First-principles data

| crystal | symmetry | theory | enthalpy of formation [eV per atom] |
|---|---|---|---|
| O2SeZn3 | Cc, #9 | r2SCAN+rVV10 | -1.28 |